DFT results

Calculations on CdZnS₂ (P3m1) (+3% biaxial strain in the (0001) plane, other dimensions held) with DFT (LDA) yield a harmonic average of the effective mass of holes over crystal directions of 0.319 mₑ.
With DFT (LDA), we obtain for MoSTe (R3m) (at 1 GPa) (remark: doubtful: the gap is so narrow that the bands may be inverted) a harmonic average of the effective mass of holes over crystal directions of 0.733 mₑ.
Calculations on PbSnO₃ (Pm3̄m) (at 5 GPa) with WC (remark: doubtful) yield a harmonic average of the effective mass of holes over crystal directions of 1.504 mₑ.
With LAK, we obtain for KLaZr2O6 (I-42m) (-1.2% biaxial strain in the (001) plane) a harmonic average of the effective mass of holes over crystal directions of 1.378 mₑ.
With DFT-PBE, we obtain for β-Y₂Si₂O₇ (-1.6% biaxial strain in the (100) plane) (remark: doubtful) a harmonic average of the effective mass of holes over crystal directions of 2.086 mₑ.
Calculations on In₄GaYN₆ (Cm) with DFT (LDA) (remark: doubtful) yield a harmonic average of the effective mass of holes over crystal directions of 1.814 mₑ.
Calculations on Sc₄In₃N₇ (C2/m) (+1% uniaxial strain along [010]) with DFT-PBE yield a harmonic average of the effective mass of holes over crystal directions of 0.473 mₑ, a strain energy of 0.832 meV/atom and a tension-positive uniaxial stress of 2.173 GPa.
With revPBE+D3(BJ), we obtain for SnGeSi₂O₈ (Pmmm) (+0.5% uniaxial strain along [010]) a harmonic average of the effective mass of holes over crystal directions of 1.486 mₑ.
Calculations on Cd₃BeS₂Se₂ (P3m1) with RPBE yield a harmonic average of the effective mass of holes over crystal directions of 0.427 mₑ.
With mBJ, we obtain for SnGe₂SiO₈ (Imm2) (at 8 GPa) a harmonic average of the effective mass of holes over crystal directions of 1.579 mₑ.
With MS2, we obtain for SnC (F-43m) (on the lattice of TiC) a harmonic average of the effective mass of holes over crystal directions of 0.274 mₑ.
With r2SCAN+rVV10, we obtain for Sn₂Ge₂SSe₃ (Pm) (+1.5% shear strain between [001] and [100]) a harmonic average of the effective mass of holes over crystal directions of 0.426 mₑ, a strain energy of 0.364 meV/atom and a shear stress of 0.310 GPa.
With DFT-PBEsol, we obtain for BiGaO₃ (R3c) (-2.25% biaxial strain in the (0001) plane) a harmonic average of the effective mass of holes over crystal directions of 1.574 mₑ, a strain energy of 14.27 meV/atom and a half-trace of the in-plane stress tensor (compression negative) of -8.336 GPa.
With DFT-PBEsol, we obtain for Ge₂Sb₂Se₂Te₃ (Cm) (remark: doubtful: the gap is so narrow that the bands may be inverted) a harmonic average of the effective mass of holes over crystal directions of 0.286 mₑ.
With DFT-PBEsol, we obtain for NaLaZr₂O₆ (Cm) a harmonic average of the effective mass of holes over crystal directions of 1.453 mₑ.
Calculations on Mg₂TiSiO₆ (Cm) with DFT-PBE yield a harmonic average of the effective mass of holes over crystal directions of 3.673 mₑ.
Calculations on CaSe₂ (I4/mmm) with DFT-PBE (remark: doubtful: the gap is so narrow that the bands may be inverted) yield a harmonic average of the effective mass of holes over crystal directions of 0.625 mₑ.
With DFT-PBEsol, we obtain for Ag₂TaNbO₆ (R3̄) a harmonic average of the effective mass of holes over crystal directions of 1.676 mₑ.
Calculations on Sn3Pb3SeS2Te3 (Cm) with rVV10 (remark: doubtful: the gap is so narrow that the bands may be inverted) yield a harmonic average of the effective mass of holes over crystal directions of 0.127 mₑ.
With DFT (LDA), we obtain for Mo₄SeTe₇ (Pm) (+1.5% biaxial strain in the (001) plane) a harmonic average of the effective mass of holes over crystal directions of 1.277 mₑ.
With GLLB-SC, we obtain for Ba₂SnTiO₆ (P4mm) (+3% shear strain between [001] and [100]) (remark: doubtful) a harmonic average of the effective mass of holes over crystal directions of 1.443 mₑ.
Calculations on CdGe₂I₆ (P3̄m1) (+0.75% shear strain between [11-20] and [1-100]) with DFT (LDA) yield a harmonic average of the effective mass of holes over crystal directions of 0.985 mₑ, a strain energy of 0.095 meV/atom and a shear stress of 0.122 GPa.
Calculations on GeSi5N8 (I-4) (+4.5% biaxial strain in the (100) plane) with DFT (LDA) (remark: doubtful) yield a harmonic average of the effective mass of holes over crystal directions of 1.354 mₑ.
Calculations on LaYBr₃Cl₃ (P6̄) (+0.75% biaxial strain in the (0001) plane) with DFT-PBE (remark: doubtful) yield a harmonic average of the effective mass of holes over crystal directions of 1.028 mₑ.